amorphous Ta2O5 with 4.7 OH per nm², reaction O-H* + Ru(PhEt)(Et-chd) → O-Ru(Et-chd)(PhEt·H)* (Ru(PhEt)(Et-chd) = (1-ethyl-1,4-cyclohexadiene)(ethylbenzene)ruthenium), 1.27 nm² cell, gas at 10 Pa by transition-state theory on r2SCAN+rVV10 (remark: this method missed its lab check on sticking probabilities; a lower path may exist; one patch of a glass that a learned potential made; the slab has a lower form; with estimated vibrations) → lg(A/s⁻¹) for the forward reaction of the adsorbed reactant, T = 250 °C 12.3, log10 of the surface reaction rate constant relative to the adsorbed state, k in s⁻¹, T = 250 °C 1.9
amorphous HfO$_2$ with 6.7×10¹⁴ OH/cm², reaction BuNH2 → C4H10N* + H* (by N-H scission; BuNH2 = butylamine), 1.19 nm² slab cell, gas phase at 10 Pa by transition-state theory on r2SCAN+rVV10 (remark: this method missed its lab check on sticking probabilities; a lower path may exist; one patch of a glass that a learned potential made; with estimated vibrations) → lg(A/s⁻¹) for the forward reaction of the adsorbed reactant, T = 250 °C 12.8, log10 of the surface reaction rate constant relative to the adsorbed state, k in s⁻¹, T = 250 °C 1.6
a-SiO$_2$ (OH coverage 4.1 nm⁻²) after O-H(surf) + Ru(PhEt)(Et-chd)(g) → O-Ru(PhEt)(Et-chd·H)(surf), reaction Ru(PhEt)(Et-chd·H)* + H2 → RuH(PhEt)(Et-chd·H)* + H* (with that H on an atom that held the fragment), 1.45 nm² slab cell, gas phase at 10 Pa by transition-state theory on r2SCAN+rVV10 (remark: not checked against measurements; a lower path may exist; one patch of a glass that a learned potential made; other bonds change too; the precursor's own reaction is doubtful; the saddle may be that of another motion; the slab has a lower form; with estimated vibrations) → lg(A/s⁻¹) for the forward reaction of the adsorbed reactant, T = 250 °C 12.2, log10 of the surface reaction rate constant relative to the adsorbed state, k in s⁻¹, T = 250 °C 4.7
bare Cu(111) surface, reaction HBpin → C6H12BO2* + H* (by C-H scission; HBpin = pinacolborane), 0.88 nm² slab cell, gas phase at 10 Pa by transition-state theory on r2SCAN+rVV10 (remark: this method missed its lab check on sticking probabilities; with estimated vibrations) → lg(A/s⁻¹) for the forward reaction of the adsorbed reactant, T = 250 °C 13.0, log10 of the surface reaction rate constant relative to the adsorbed state, k in s⁻¹, T = 250 °C 0.7
Co(0001) surface with a full monolayer of hydrogen adsorbed at fcc sites, reaction SiMe3(NMe2) → SiMe3* + NMe2* (with further changes of bonds; SiMe3(NMe2) = (dimethylamino)trimethylsilane), 0.84 nm² slab cell, gas phase at 10 Pa by transition-state theory on r2SCAN+rVV10 (remark: this method missed its lab check on sticking probabilities; another reaction may be faster; with estimated vibrations) → lg(A/s⁻¹) for the forward reaction of the adsorbed reactant, T = 250 °C 12.7, log10 of the surface reaction rate constant relative to the adsorbed state, k in s⁻¹, T = 250 °C -10.5
amorphous TiO$_2$ with 4.1×10¹⁴ OH/cm², reaction MoCl5 → MoCl4* + Cl* at a full inhibitor layer of (dimethylamino)trimethylsilane (bound by SiMe3(NMe2) + H* → SiC3H9* + C2H7N; 3.4 per nm²), 1.46 nm² slab cell, gas phase at 10 Pa by transition-state theory on r2SCAN+rVV10 (remark: not checked against measurements; from a constrained structure, not a true saddle; one patch of a glass that a learned potential made; the top may be a constrained point on the way into the layer; with estimated vibrations) → lg(A/s⁻¹) for the forward reaction of the adsorbed reactant, T = 400 °C 11.5, log10 of the surface reaction rate constant relative to the adsorbed state, k in s⁻¹, T = 400 °C 7.2
native oxide of tungsten, modeled as amorphous WO$_3$ with 4.1 OH per nm², reaction Ru(cymene)(chd) → C16H21Ru* + H* (by C-H scission; Ru(cymene)(chd) = (1,3-cyclohexadiene)(p-cymene)ruthenium), 1.46 nm² slab cell, gas phase at 10 Pa by transition-state theory on r2SCAN+rVV10 (remark: this method missed its lab check on sticking probabilities; a lower path may exist; an electron probably moves on adsorption; one patch of a glass that a learned potential made; the adsorbed molecule is an ion; with estimated vibrations) → lg(A/s⁻¹) for the forward reaction of the adsorbed reactant, T = 250 °C 13.5, log10 of the surface reaction rate constant relative to the adsorbed state, k in s⁻¹, T = 250 °C -0.3
amorphous Si$_3$N$_4$ surface with 4.3 NH$_2$ nm⁻² and 4.3 NH nm⁻², reaction [C2H2N3]* + HfCp(NMe2)3 → NMe2* + [C2H2N3]Hf(C5H5)(NMe2)2 (HfCp(NMe2)3 = (cyclopentadienyl)tris(dimethylamido)hafnium) at a full inhibitor layer of 1,2,4-triazole (bound by triazole + NH2* → C2H2N3* + NH3; 3.4 per nm²), less one molecule per cell,, 1.16 nm² slab cell, gas phase at 10 Pa by transition-state theory on r2SCAN+rVV10 (remark: not checked against measurements; a lower path may exist; its edge-sharing tetrahedra may be unusually reactive; one patch of a glass that a learned potential made; the slab has a lower form; with estimated vibrations) → lg(A/s⁻¹) for the forward reaction of the adsorbed reactant, T = 250 °C 9.6, log10 of the surface reaction rate constant relative to the adsorbed state, k in s⁻¹, T = 250 °C -12.4
Cu$_2$O(100) with 5.6×10¹⁴ cm⁻² bridging OH (copper native oxide model), reaction O-H* + Ru(tmm)(CO)3 → O-Ru(CO)3(tmm·H)* (Ru(tmm)(CO)3 = tricarbonyl(trimethylenemethane)ruthenium) at a full inhibitor layer of ethanol (bound by EtOH + OH* → C2H5O* + H2O; 5.6 per nm²), less one molecule per cell,, 1.43 nm² slab cell, gas phase at 10 Pa by transition-state theory on r2SCAN+rVV10 (remark: not checked against measurements; with estimated vibrations) → lg(A/s⁻¹) for the forward reaction of the adsorbed reactant, T = 250 °C 12.9, log10 of the surface reaction rate constant relative to the adsorbed state, k in s⁻¹, T = 250 °C -4.9
clean (100)-oriented TiN surface, reaction [C5H8O2]H* + RuO4 → [C5H8O2]ORuO2(OH)* at a full inhibitor layer of pivalic acid (bound by tBuCOOH → C5H9O2* + ½ H2; 3.9 per nm²), 1.78 nm² slab cell, gas phase at 10 Pa by transition-state theory on r2SCAN+rVV10 (remark: not checked against measurements; an unconfirmed saddle; each molecule is taken to wait as the bound ion; its electronic state is in doubt; the adsorbed precursor is ionized, so this holds only at about one per cell; the reference layer relaxed to a lower form; with estimated vibrations) → lg(A/s⁻¹) for the forward reaction of the adsorbed reactant, T = 250 °C 11.7, log10 of the surface reaction rate constant relative to the adsorbed state, k in s⁻¹, T = 250 °C -3.1
bare Ru(0001) surface, reaction [C4H9S]* + SiH3(NiPr2) → NiPr2* + [C4H9S]SiH3 (SiH3(NiPr2) = (diisopropylamino)silane) at a full inhibitor layer of butanethiol (bound by BuSH → C4H9S* + ½ H2; 5.7 per nm²), less one molecule per cell,, 1.57 nm² slab cell, gas phase at 10 Pa by transition-state theory on r2SCAN+rVV10 (remark: not checked against measurements; from a constrained structure, not a true saddle; with estimated vibrations) → lg(A/s⁻¹) for the forward reaction of the adsorbed reactant, T = 250 °C 12.7, log10 of the surface reaction rate constant relative to the adsorbed state, k in s⁻¹, T = 250 °C -20.6
bare Mo(110) surface, reaction [CH2O]* + HfCl4 → Cl* + [CH2O]HfCl3* at a full inhibitor layer of trimethoxy(propyl)silane (bound by Si(nPr)(OMe)3 → SiC5H13O2* + CH2O* + ½ H2; 2.0 per nm²), 1.54 nm² slab cell, gas phase at 10 Pa by transition-state theory on r2SCAN+rVV10 (remark: not checked against measurements; with estimated vibrations) → lg(A/s⁻¹) for the forward reaction of the adsorbed reactant, T = 250 °C 12.5, log10 of the surface reaction rate constant relative to the adsorbed state, k in s⁻¹, T = 250 °C 4.5